crystal; space group; system; measured; method; remark; electron affinity [eV]
alpha-quartz GeO2; -; (0001)-oriented surface, 9.6 Å film; -; DFT (PBEsol); -; 4.84
GaSe; -; nanosheet; -; SCAN; -; 3.90
BiSbSe2Te; R3m; nanosheet, 3 layers; -; PBE+D3(BJ); -; 4.76
BaCsI3; Pnma; (010)-oriented surface, 10.5 Å film; -; DFT (r2SCAN); -; 1.87
Al3Ga2PSb4; R3m; (11-20)-oriented surface, 8.5 Å film; -; DFT (r2SCAN); -; 4.04
Al2AsInP2; P3m1; (11-20)-oriented surface, 8.0 Å film; -; DFT (PBEsol); -; 4.25
wurtzite CdS; P6_3mc; (10-10)-oriented surface, 7.2 Å film; CdS (P63mc): electron affinity 4.5 eV (approximate value); DFT (PBE); -; 4.24
BeS3SeZn3; R3m; (11-20)-oriented surface, 3.8 Å film; -; DFT (PBEsol); -; 3.10
BrClK2; R-3m; (10-10)-oriented surface, 7.6 Å film; -; rSCAN; -; 2.00
AsIn2P; P3m1; (11-20)-oriented surface, 4.2 Å film; -; HSE06@PBE; -; 3.33
zinc-blende TeZn; -; (110)-oriented surface, 6.6 Å film; TeZn (F-43m): electron affinity 3.5 eV (approximate value); DFT (PBEsol); -; 3.67
N2SnZn; Pca2_1; (100)-oriented surface, 8.9 Å film; -; DFT (r2SCAN); -; 4.92
Ca2ClN; R-3m; (11-20)-oriented surface, 7.2 Å film; -; DFT (PBE); -; 0.73
cuprite (Cu2O); -; (111)-oriented surface, 7.3 Å film; Cu2O (Pn-3m): electron affinity 3.1 eV (approximate value); revPBE; -; 4.00
B1 MgO; -; (110)-oriented surface, 10.5 Å film; MgO (Fm-3m): electron affinity 0.85 eV; DFT (PBE); -; 2.60
BiSb3SeTe5; -; neutral Te vacancy (site 2 of 5) in a sheet, 20-atom cell; -; DFT (LDA); doubtful; 4.53